Simulation summary

compound  space group  functional  magnetization M [μB per atom]
Rb3Ge2Br7  P21/c, no. 14  r2SCAN+rVV10  0.00